r²SCAN+rVV10 gives an isolated sheet of molybdenum ditelluride an average two-dimensional elastic modulus E2D of 84.89 N/m. DFT (PBEsol) gives an isolated sheet of Bi₂SnTe₄ an average two-dimensional elastic modulus E2D of 72.00 N/m. DFT (PBE) gives an isolated sheet of gallium(II) telluride an average two-dimensional elastic modulus E2D of 53.22 N/m. DFT (PBE) gives an isolated sheet of GeBi₂Te₄ an average two-dimensional elastic modulus E2D of 76.77 N/m. PET-OMat-S (machine-learned potential) predicts that a sheet of GeSb2S4 has an average two-dimensional elastic modulus E2D of 69.23 N/m. DFT (PBE) gives a sheet of CdCl2 an average two-dimensional elastic modulus E2D of 23.97 N/m. PET-OMat-S (machine-learned potential) gives an isolated sheet of HfSSe an average two-dimensional elastic modulus E2D of 69.06 N/m. PET-OMAD-S (machine-learned potential) gives an isolated sheet of germanium monoselenide an average two-dimensional elastic modulus E2D of 38.19 N/m. SevenNet-0 (machine-learned potential) gives a sheet of Sn2SSe an average two-dimensional elastic modulus E2D of 25.63 N/m. r2SCAN meta-GGA gives an isolated sheet of rubidium fluoride an average two-dimensional elastic modulus E2D of 30.54 N/m. DFT (PBEsol) predicts that an isolated sheet of Bi₂BaTe₄ has an average two-dimensional elastic modulus E2D of 56.64 N/m and a direction-averaged hole mass mh (harmonic mean) of 0.538 m₀. r2SCAN meta-GGA gives an isolated sheet of SnTeSe an average two-dimensional elastic modulus E2D of 46.14 N/m. DFT (PBE) predicts that an isolated sheet of yttrium sesquisulfide has an average two-dimensional elastic modulus E2D of 77.84 N/m. PET-OMat-S (machine-learned potential) gives an isolated sheet of ordered In₀.₅Ga₀.₅S an average two-dimensional elastic modulus E2D of 54.54 N/m. PBEsol+D3(BJ) gives an isolated sheet of Zn₂PI an average two-dimensional elastic modulus E2D of 58.25 N/m. SevenNet-l3i5 (machine-learned potential) gives a sheet of ReSeTe an average two-dimensional elastic modulus E2D of 7.60 N/m. DFT-LDA gives an isolated sheet of yttrium oxybromide an average two-dimensional elastic modulus E2D of 120.3 N/m. PET-OMAD-S (machine-learned potential) gives an isolated sheet of tin monotelluride an average two-dimensional elastic modulus E2D of 36.26 N/m. DFT (PBE) predicts that a sheet of WS2 has an average two-dimensional elastic modulus E2D of 137.2 N/m. SevenNet-0 (machine-learned potential) predicts that an isolated sheet of NbSSe has an average two-dimensional elastic modulus E2D of 57.36 N/m. DFT-LDA predicts that a sheet of GeSb2Se2Te2 has an average two-dimensional elastic modulus E2D of 93.16 N/m. MACE-MPA-0+D3(BJ) (machine-learned potential) gives a sheet of MgCl2 an average two-dimensional elastic modulus E2D of 40.07 N/m. DFT (PBE) gives an isolated sheet of ordered W₀.₅Mo₀.₅Se₂ an average two-dimensional elastic modulus E2D of 109.0 N/m. PBEsol+D3 predicts that a sheet of CuI has an average two-dimensional elastic modulus E2D of 30.08 N/m.